Simulation summary

- half-Heusler TiCoSb: PBE birefringence (n_e − n_o) 0.000
- LiCaH3 (space group Pm-3m): PBEsol birefringence (n_e − n_o) 0.000
- Zn₄TeSe₃ (space group P4̄3m, cubic): PBEsol birefringence (n_e − n_o) 0.000
- zinc-blende BP (space group F4̄3m, cubic): LDA birefringence (n_e − n_o) 0.000
- Li4Zn4AsP3 (space group P-43m): PBEsol birefringence (n_e − n_o) 0.000
- CsKAgInCl₆ (space group F4̄3m, cubic): PBE birefringence (n_e − n_o) 0.000
- Cs2PbGeCl6 (space group Fm-3m): PBEsol birefringence (n_e − n_o) 0.000
- half-Heusler ZrCoBi: PBE birefringence (n_e − n_o) 0.000
- luzonite-type AlGa₃As₄: PBEsol birefringence (n_e − n_o) 0.000